{"compound": "thermal atomic layer deposition of WSi2 from WCl6, followed by SiCl4 and then H2, on the Si-terminated (112) surface of tetragonal WSi2", "system": "doses: 10 Pa for 2 s then 100 Pa for 10 s then 100 Pa for 10 s, with 5 s purges", "method": "a mean-field microkinetic model on r2SCAN+rVV10//rev-vdW-DF2 (worse than guessing on published processes)", "remark": "this model missed its lab check; some by-products' volatility is assumed; saturation is unsure, as dense layers rebuild the surface; no growth of WSi2; that may be false, as this functional puts deposition too far uphill", "net growth per cycle of silicon at a deposition temperature of 300 °C [atoms/nm²]": 0.00, "net growth per cycle of tungsten at a deposition temperature of 300 °C [atoms/nm²]": 0.00, "net growth per cycle of silicon at a deposition temperature of 400 °C [atoms/nm²]": -0.29, "net growth per cycle of tungsten at a deposition temperature of 400 °C [atoms/nm²]": -0.14}
{"compound": "the gas-phase dissociation CF3CH2⁻ → CF3 + CH2⁻", "system": "parent molecule: 2,2,2-trifluoroethyl radical", "method": "ωB97M-V//ωB97X-D3(BJ)", "remark": "not checked against measurements", "reaction energy for dissociation at 0 K [eV]": 5.48}
{"compound": "gas-phase unimolecular decomposition of the TaO2(OH) cation to the TaO2 cation and neutral OH", "method": "ωB97M-V//ωB97X-D3(BJ)", "remark": "not checked against measurements", "reaction energy for dissociation at 0 K [eV]": 3.68}
{"compound": "a-InGaO (In:Ga = 1:1)", "system": "O vacancy (charge +1; the missing O was bonded to 3 In and 1 Ga; nearest metals Ga at 2.1 Å, In at 2.1 Å, In at 2.3 Å, In at 2.5 Å and Ga at 3.3 Å)", "method": "r2SCAN", "remark": "not checked against measurements; a learned potential made the glass; this form is never the stable one in HSE06", "RMS field spread σB of the whole In, Ga and H EPR hyperfine pattern about its center of gravity [mT]": 234.5, "RMS field spread σB of the whole In, Ga and H EPR hyperfine pattern about its center of gravity (largest single-nucleus contribution excluded) [mT]": 46.1, "spin participation ratio (as a fraction of a cell of about 180 atoms)": 0.058}
{"compound": "the reaction C2H5* → CH3CH* + H* on Mo/Si-terminated tetragonal MoSi2(110)", "method": "RPBE//rev-vdW-DF2", "remark": "not checked against measurements", "reaction energy with each species adsorbed separately [eV]": 0.10}
{"compound": "isolated neutral Fe–Os atom pair", "system": "lowest electronic state found, classical scattering by the repulsive part of the potential, by centre-of-mass energy", "method": "scalar-relativistic r2SCAN", "remark": "not checked against measurements", "σm at 100 eV [Å²]": 3.92, "σm at 300 eV [Å²]": 2.63, "σm at 1000 eV [Å²]": 1.55, "σm at 3000 eV [Å²]": 0.869}
{"compound": "Al2Cu", "space_group": "I4/mcm, no. 140", "system": "P interstitial (P_i), another low site, P next to 5 Al and 2 Cu, host Al displaced off the lattice sites, 1.54 Å from the nearest ideal Al site", "method": "RPBE on rescaled r2SCAN geometries", "remark": "not checked against measurements", "energy relative to the most stable r2SCAN site (P with 4 Al neighbors) excluding zero-point energy [eV]": 0.06}
{"compound": "the gas-phase dissociative electron attachment e⁻ + RuHCl → RuH⁻ + Cl", "method": "B2GP-PLYP-D3(BJ)//ωB97X-D3(BJ)", "remark": "not checked against measurements; a ground state's spin is unsure", "thermochemical threshold at 0 K [eV]": 2.93}
{"compound": "freestanding (110)-oriented tetragonal HfO2 (P42/nmc) thin film with a thickness of 6 cation layers", "system": "indexed on a 3.6 × 3.6 × 5.2 Å cell, with 2 H2O taken up on each face per 26 Å² cell", "method": "LDA on r2SCAN+rVV10 geometries", "remark": "the same calculation in r2SCAN+rVV10 missed its lab check; it may have no barrier to the lower form; the bare film was held to its symmetry; only metastable", "[E(slab + n H2O) − E(bare slab) − n E(H2O)]/n [eV]": -2.378}
{"compound": "amorphous In2O3", "system": "O atom (bonded to 3 In; 2.46 Å from the defect) at an O vacancy holding two H (charge +2; as one H on metal and a hydroxyl; the missing O was bonded to 4 In; nearest metals In at 2.1 Å, In at 2.5 Å, In at 2.8 Å, In at 2.9 Å and In at 3.5 Å)", "method": "LAK on r2SCAN geometries", "remark": "such values missed their lab check; a learned potential made the glass", "C_Q(¹⁷O) [MHz]": 4.50}
{"compound": "Y adsorbed on free-standing monolayer 1T-SnS2", "method": "r2SCAN+rVV10", "remark": "depends on the cell's size; not checked against measurements", "binding energy of the free neutral atom to the sheet (positive if bound) [eV]": 6.05}
{"compound": "the gas-phase ligand exchange RuCl2(CO)3 + BH3 → RuHCl(CO)3 + BH2Cl", "method": "PBE0-D3(BJ)//ωB97X-D3(BJ)", "remark": "not checked against measurements", "ΔHTS (298 K, singlet, step 2 of 2, vs. separated reactants) [kJ mol⁻¹]": -101.8}
{"compound": "clean NiAl(110) surface", "system": "C atom (bonded to 3 F, and to Al of the surface) of intact adsorbed CF3, coverage 1.08 per nm²", "method": "RPBE ΔSCF on r2SCAN+rVV10 geometries", "remark": "its lab check passed, but had no case like this; at best metastable, as a reacted form is lower", "BE(C 1s) relative to the Fermi edge with single-line experimental calibration [eV]": 288.88}
{"compound": "cyclo[CH(SiH2)CHCHCHCH]* -> (Cp)* + SiH2* on Si-terminated Mo3Si(110)", "method": "RPBE//rev-vdW-DF2", "ETS − EIS, with the adsorbed reactant as initial state [eV]": 0.23}
{"compound": "amorphous AlOF (a-AlOF)", "system": "reaction AlH2* + F* → Al vacancy + AlH2F(g) at a top Al atom (originally bonded to 4 F and 2 O), in a rebuilt form of the surface, 1.39 nm² cell", "method": "HSE06-D3(BJ)//r2SCAN+rVV10", "remark": "not checked against measurements; a state may be metastable; one site of one small amorphous model", "desorption energy (E_des) of the etch product [eV]": 4.62}
{"compound": "clean Ru(0001)", "system": "reaction aniline → NHPh* + H* (by N-H scission), 1.01 nm² cell", "method": "r2SCAN+rVV10", "remark": "not checked against measurements", "reaction energy to the adsorbed products relative to the separated reactants (annealed surface) [eV]": -3.47}